Computed values

r2SCAN run on HfTaWSn [Pm] finished: DOS near EF (about ±0.4 eV) = 0.546 states/eV per atom
PBEsol run on CsCuCdSe2 [#67] finished: hole effective mass (harmonic mean over directions) = 0.992 m₀, Voigt–Reuss–Hill shear modulus = 9.36 GPa, polycrystalline Young's modulus (Hill) = 24.35 GPa, Poisson's ratio from the Hill-averaged bulk and shear moduli = 0.301, longitudinal wave speed cL in a polycrystal = 2.459 km s⁻¹, aggregate shear-wave velocity VS = 1.311 km s⁻¹
rev-vdW-DF2 run on KNa2Sb [#225], (110) surface, 5.4 Å thick film (remark: doubtful: it includes the strain energy of another functional's geometry) finished: surface energy σ = 0.35 J m-2
rev-vdW-DF2 run on Sn2S3Se [#12], two-dimensional structure, layer number N = 1 finished: IP = 6.44 eV
r2SCAN run on Ag2Cu3Al2 [#160], neutral copper vacancy (next to 6 Al and 6 Cu), 28-atom simulation cell finished: mean outward displacement of first-shell atoms from the defect site = -0.012 Å, largest displacement of a host atom = 0.061 Å
HSE06 run on Ag2CdGeTe3S [P1] finished: mean separation ⟨d⟩ between sulfur and its 4 closest neighbors = 2.509 Å
r2SCAN run on La5In3 [#140] finished: cell parameter a = 12.95 Å, lattice parameter c = 6.322 Å, ρ = 6.512 g/cc, average nearest-neighbor distance ⟨dNN⟩ = 3.302 Å, minimum atomic pair distance r_min = 3.161 Å
PBEsol run on Zr5Ta3C4 [#8] finished: aggregate shear-wave velocity VS = 2.620 km s⁻¹, elastic Debye temperature θD = 351.1 K